Within RPBE, a single Rh adatom at an A step (with a square microfacet) of Cu(111) (remark: the same calculation in r2SCAN+rVV10 missed its lab check on metal adatoms; the adatom is metastable, as it's lower once it enters or rearranges the surface) is found to have an adsorption energy at the step's foot, from the free atom (negative if bound) of -4.054 eV.